| Formula | Symmetry | Functional | Result |
|---|---|---|---|
| V3In12PtO28 | P1 | DFT (r2SCAN) | mass density 6.88 g/cc; ΔE vs. competing phases 86 meV/atom; cohesive energy per atom 4.76 eV per atom |
| TaCo2B2 | C2/m | DFT (r2SCAN) | mass density 10.65 g/cc; ΔE vs. competing phases 206 meV/atom; cohesive energy per atom 6.26 eV per atom; density of states at the Fermi level 0.54 per eV per atom |
| VSb2 | I4/mcm | DFT (r2SCAN) | mass density 7.62 g/cc; ΔE vs. competing phases 105 meV/atom; cohesive energy per atom 3.34 eV per atom; density of states at the Fermi level 0.46 per eV per atom |
| δ-phase Hf3Lu4O12 | - | DFT (r2SCAN) | mass density 9.95 g/cc; ΔE vs. competing phases 85 meV/atom; cohesive energy per atom 7.48 eV per atom |